First-principles data

transition-state theory on rev-vdW-DF2//r2SCAN+rVV10 (no better than guessing on published processes) predicts that the initial uptake of HfCl4 after the inhibitor (dimethylamino)dimethyl(octyl)silane (100 Pa; a full layer wherever it stays) on bare W(110) versus amorphous Si3N4 with 4.3 NH2 and 4.3 NH per nm² (precursor at 10 Pa) (remark: this method missed its lab check on sticking probabilities; first steps on ideal surfaces, not a film's selectivity; one patch of a glass that a learned potential made; the slab has a lower form; this approach missed its lab check on selectivity; uptake on Si3N4 may be too high; uptake on W(110) is rough) has a log10 of the uptake rate on W(110) over that on Si3N4 (150 °C) of -7.3 and a log10 of the uptake rate on W(110) over that on Si3N4 (250 °C) of -7.0.